Crystal; Space group; Case; Functional; Result
InScO3 (001); C2/m; film thickness 19.7 Å; PBEsol; "mean distance to the nearest neighbour 2.064 Å; distance between the film's outermost nuclei 17.45 Å; shortest distance between two atoms 1.978 Å"
ReSTe (001); F-43m; film thickness 5.0 Å; PBEsol; "mean distance to the nearest neighbour 2.440 Å; distance between the film's outermost nuclei 3.315 Å; shortest distance between two atoms 2.293 Å"
WMoO4; Cm; free-standing 2D crystal, 1L; PBE+D3(BJ); "mean distance to the nearest neighbour 2.031 Å; height between the outermost atoms 2.465 Å; lattice constant a 2.820 Å; lattice constant b 4.884 Å"
hcp Pb (0001); -; film thickness 11.7 Å; PBE; "mean distance to the nearest neighbour 3.448 Å; distance between the film's outermost nuclei 8.723 Å; shortest distance between two atoms 3.448 Å"